[DD-PBE0 on HSE06 geometries] ferroelectric orthorhombic hafnium dioxide, Sc incorporated on the Hf sublattice paired with N incorporated on the O sublattice (Sc_Hf–N_O), charge +3, spin 1/2, on the O site with 3 Hf at a mean 2.10 Å, about C1 symmetry, nucleus: O with 1 N at 1.34 Å, 1 Sc at 2.14 Å and 2 Hf at 2.36 to 2.81 Å, 1.34 Å from the atom with the most spin (remark: the electron may be partly the host's own): isotropic ¹⁷O HFCC = -18.2 MHz, anisotropic part b of the ¹⁷O hyperfine interaction (A∥ = a_iso + 2b) = -35.3 MHz, nuclear quadrupole coupling constant of ¹⁷O = -12.1 MHz, ∫(ρ↑ − ρ↓) dV over the atom's Voronoi cell = 0.192 electrons
[PBEsol on HSE06 geometries] MgO (magnesia), Mg vacancy paired with F incorporated on the O sublattice (V_Mg–F_O), charge 0, spin 1/2, about C4v symmetry, nucleus: O with 5 Mg at 2.14 to 2.23 Å, with the most spin (remark: HSE06, which gave the structure, may spread the hole too far): isotropic ¹⁷O HFCC = -22.7 MHz, anisotropic part b of the ¹⁷O hyperfine interaction (A∥ = a_iso + 2b) = -68.0 MHz, nuclear quadrupole coupling constant of ¹⁷O = -7.91 MHz, ∫(ρ↑ − ρ↓) dV over the atom's Voronoi cell = 0.466 electrons
[PBEsol on HSE06 geometries] monoclinic gallia, Ca incorporated on the Ga sublattice (Ca_Ga), charge +1, spin 1, on the Ga site with 6 O at a mean 2.00 Å, about C1 symmetry, nucleus: O with 2 Ga at 1.91 to 2.06 Å and 1 Ca at 2.31 Å, with the most spin: isotropic ¹⁷O HFCC = -13.2 MHz, anisotropic part b of the ¹⁷O hyperfine interaction (A∥ = a_iso + 2b) = -37.8 MHz, nuclear quadrupole coupling constant of ¹⁷O = -7.00 MHz, ∫(ρ↑ − ρ↓) dV over the atom's Voronoi cell = 0.517 electrons
[DD-PBE0 on HSE06 geometries] alpha-quartz SiO2 in P3221, As on Si's site next to Zr on Si's site, charge 0, spin 1/2, about C1 symmetry, nucleus: O with 1 Si at 1.63 Å and 1 As at 1.75 Å, 1.75 Å from the atom with the most spin (remark: this charge is never the stable one): isotropic ¹⁷O HFCC = -38.0 MHz, anisotropic part b of the ¹⁷O hyperfine interaction (A∥ = a_iso + 2b) = -9.52 MHz, nuclear quadrupole coupling constant of ¹⁷O = -7.58 MHz, ∫(ρ↑ − ρ↓) dV over the atom's Voronoi cell = 0.051 electrons
[DD-PBE0 on HSE06 geometries] ordered Hf0.5Zr0.5O2 in Pc, W incorporated on the Hf sublattice paired with Si incorporated on the Hf sublattice (W_Hf–Si_Hf), polar orthorhombic phase, Hf and Zr in alternate (001) planes, charge 0, spin 1, about C1 symmetry, nucleus: O with 1 W at 2.06 Å, 1 Hf at 2.10 Å and 1 Zr at 2.14 Å, 2.06 Å from the atom with the most spin: isotropic ¹⁷O HFCC = 2.43 MHz, anisotropic part b of the ¹⁷O hyperfine interaction (A∥ = a_iso + 2b) = 2.15 MHz, nuclear quadrupole coupling constant of ¹⁷O = 2.32 MHz, ∫(ρ↑ − ρ↓) dV over the atom's Voronoi cell = 0.079 electrons
[DD-PBE0 on HSE06 geometries] theta-aluminium oxide, H interstitial paired with F incorporated on the O sublattice (H_i–F_O), charge -1, spin 1/2, on the O site with 3 Al at a mean 1.83 Å, about C1 symmetry, nucleus: O with 3 Al at 1.76 to 1.79 Å, 1.76 Å from the atom with the most spin (remark: this charge is never the stable one): isotropic ¹⁷O HFCC = -143 MHz, anisotropic part b of the ¹⁷O hyperfine interaction (A∥ = a_iso + 2b) = -10.9 MHz, nuclear quadrupole coupling constant of ¹⁷O = 2.86 MHz, ∫(ρ↑ − ρ↓) dV over the atom's Voronoi cell = 0.081 electrons
[HSE06] monoclinic zirconium oxide, Ta incorporated on the Zr sublattice paired with Ga incorporated on the Zr sublattice (Ta_Zr–Ga_Zr), charge +1, spin 1/2, about C1 symmetry, nucleus: O with 1 Ga at 2.15 Å and 2 Zr at 2.27 to 2.30 Å, with the most spin (remark: a lower, rearranged state exists): isotropic ¹⁷O HFCC = -48.8 MHz, anisotropic part b of the ¹⁷O hyperfine interaction (A∥ = a_iso + 2b) = -129 MHz, nuclear quadrupole coupling constant of ¹⁷O = -14.5 MHz, asymmetry parameter of the electric-field-gradient (EFG) tensor = 0.26, ∫(ρ↑ − ρ↓) dV over the atom's Voronoi cell = 0.892 electrons, s contribution to the site's PAW-sphere spin magnetisation = 0.013 electrons
[r2SCAN on HSE06 geometries] rutile TiO2 in P42/mnm, Tc on Ti's site, charge -1, spin 1, about D2h symmetry, nucleus: O with 2 Ti at 1.94 to 1.95 Å and 1 Tc at 2.00 Å, 2.0 Å from the atom with the most spin, mean of 2 alike (remark: in a test radical the isotropic part was over 25% off the all-electron value): isotropic ¹⁷O HFCC = -1.11 MHz, anisotropic part b of the ¹⁷O hyperfine interaction (A∥ = a_iso + 2b) = 1.69 MHz
[DD-PBE0 on HSE06 geometries] wurtzite ZnO in P63mc, Tc on Zn's site, charge +3, spin 1, about C3v symmetry, nucleus: O with 1 Tc at 1.98 Å and 3 Zn at 2.09 Å, 1.98 Å from the atom with the most spin: isotropic ¹⁷O HFCC = -3.19 MHz, anisotropic part b of the ¹⁷O hyperfine interaction (A∥ = a_iso + 2b) = 4.95 MHz, nuclear quadrupole coupling constant of ¹⁷O = -2.62 MHz, ∫(ρ↑ − ρ↓) dV over the atom's Voronoi cell = 0.110 electrons